Calculated properties

Task: estimate the HSE06 result for the (110) face of BaAs2Te2Se6 (P-1) (8.6 Å thin film).
Answer: ionization energy 5.31 eV

Task: estimate the TASK result for the (001) face of NbNa3Se4 (I-43m) (11.0 Å thin film).
Answer: ionization energy 6.17 eV

Task: estimate the r²SCAN result for the (11-20) face of Sc2Te3 (scandium(III) telluride) (R-3) (3.5 Å thin film).
Answer: ionization energy 5.25 eV

Task: estimate the r2SCAN+SOC result for the (001) face of PdCs2H2 (Pnnm) (16.3 Å thin film).
Answer: ionization energy 2.89 eV

Task: estimate the r²SCAN result for an ultrathin sheet of InCl3 (indium(III) chloride).
Answer: ionization energy 8.56 eV

Q: What does HSE06 give for the (10-10) surface of In6N3PAs2 (P31m) (5.8 Å film)?
A: The ionization energy is 5.49 eV.

Task: estimate the r²SCAN result for a sheet of B7N4P3 (Cm) (1 layer).
Answer: ionization energy 4.22 eV

Q: What does HSE06 give for the (010) face of CaHOAt (C2/m) (8.3 Å thin film)?
A: The ionization energy is 6.21 eV.

Task: estimate the HISS result for the (11-20) face of SnPbPo2 (R-3m) (9.2 Å thin film).
Answer: ionization energy 4.79 eV

Task: estimate the HSE06+D3 result for an ultrathin sheet of ZnCaAsCl (R-3m) (2 ML).
Answer: ionization energy 5.27 eV

Task: estimate the r²SCAN result for the (101) surface of Zn2SiO4 (I-42m) (4.0 Å film).
Answer: ionization energy 7.19 eV

Q: What does PBEsol give for the (010) face of HgAg2GeSSe3 (Cm) (8.3 Å thin film)?
A: The ionization energy is 5.82 eV.

Task: estimate the r²SCAN result for the (001) surface of SnO2 (Pnma) (11.3 Å film).
Answer: ionization energy 8.47 eV
In the lab, SnO2 (P42/mnm) shows an ionisation energy of 8.6 eV.

Task: estimate the PBEsol+D3(BJ) result for the (010) surface of AgCdInSe3 (Cm) (6.4 Å film).
Answer: ionization energy 5.45 eV

Q: What does r2SCAN+D3(BJ)-ATM give for the (11-20) face of ScRbS2 (R-3m) (11.4 Å thin film)?
A: The ionization energy is 4.54 eV.

Q: What does MS2 give for the (010) face of SnLiBr3 (P21/m) (4.3 Å thin film)?
A: The ionization energy is 6.39 eV.

Task: estimate the PBEsol+D3 result for a neutral Se monovacancy (V_Se) (site 3 of 6) in a sheet of In4Se3S (32 atoms per supercell) (remark: doubtful).
Answer: ionization energy 5.48 eV

Task: estimate the r2SCAN+D3(BJ)-ATM result for the (010) surface of Ga2O3 (Pbcn) (7.5 Å film).
Answer: ionization energy 6.84 eV

Q: What does WC give for the (100) face of Sn2GeSiO8 (Imm2) (9.7 Å thin film)?
A: The ionization energy is 7.09 eV.

Q: What does LDA give for an ultrathin sheet of PdP2S6 (C2) (1 layer thick)?
A: The ionization energy is 6.14 eV.

Q: What does r²SCAN give for the (100) face of AgTaO3 (silver tantalate) (P4/mbm) (8.3 Å thin film)?
A: The ionization energy is 6.18 eV.

Task: estimate the r²SCAN result for an ultrathin sheet of ZrSnO3 (R-3) (1 layer thick).
Answer: ionization energy 5.85 eV

Q: What does PBEsol give for the (110) surface of CsLiSeO4 (F-43m) (11.5 Å film)?
A: The ionization energy is 6.31 eV.

Q: What does PBEsol give for the (110) face of Au5KCs4 (P4/mmm) (5.9 Å thin film)?
A: The ionization energy is 2.99 eV.

Task: estimate the PBEsol+D3(BJ) result for the (10-10) face of In2S3 (indium sulfide) (R-3c) (5.7 Å thin film).
Answer: ionization energy 6.28 eV

Task: estimate the r²SCAN result for the (001) face of AuCsTe2Se (C2/c) (11.4 Å thin film).
Answer: ionization energy 4.90 eV

Task: estimate the HSE06 result for the (100) face of In2ZnGeN4 (I-42m) (11.9 Å thin film).
Answer: ionization energy 6.19 eV

Task: estimate the rMS-RPBEl result for an ultrathin sheet of MgTe (magnesium telluride) (R-3m) (1 layer thick).
Answer: ionization energy 6.01 eV

Task: estimate the HISS result for the (010) surface of CsPbAs (R3m) (19.6 Å film).
Answer: ionization energy 2.97 eV

Q: What does r2SCAN+SOC give for the (110) surface of TlInF3 (C2/m) (8.4 Å film)?
A: The ionization energy is 6.24 eV.

Q: What does r²SCAN give for the (11-20) face of InSbSnS (R3m) (4.8 Å thin film)?
A: The ionization energy is 5.15 eV.

Q: What does HSE06+D3 give for an ultrathin sheet of GaSe2 (P-1) (4 ML)?
A: The ionization energy is 5.25 eV.